Ag₃Pd₃Cd₂ (space group Fmmm); SevenNet-l3i5 (machine-learned potential); formation energy from the elements -0.23 eV per atom
V₈Ga₂C₃N₃ (space group P-3m1), vanadium-site Ta (Ta(V)) (next to 3 N), 4.17% Ta doping; r²SCAN; DOS within ~0.4 eV of EF 0.602 states/eV per atom
Zr₃Se₂ (space group I4/mmm), (100) slab, 5.5 Å thick; HSE06 (remark: doubtful: it includes the strain energy of another functional's geometry); specific surface energy 1.59 J/m2
LaCeIr2Ga6 (space group Amm2); PBEsol; theoretical band gap Eg 0.00 eV
Hf₅Ti₂C₇ (space group P-1), C-site P (P(C)) (site 2 of 4), substituted fraction x = 1/14; rev-vdW-DF2 (remark: doubtful: it includes the strain energy of another functional's geometry); substitution energy 0.94 eV
Zr₅AlSn₃ (space group P6₃/mcm), Al-site B (B(Al)), substituted fraction x = 1/4; LDA; DOS within ~0.4 eV of EF 0.675 states/eV per atom
Y₂RuAgC (space group P4/mmm), Y-site Ta (Ta(Y)), substituted fraction x = 1/12; mBEEF (remark: doubtful: it includes the strain energy of another functional's geometry); substitution energy 2.02 eV
Ti5In (space group Amm2); HSE06 (remark: doubtful: it includes the strain energy of another functional's geometry); formation energy from the elements -0.04 eV per atom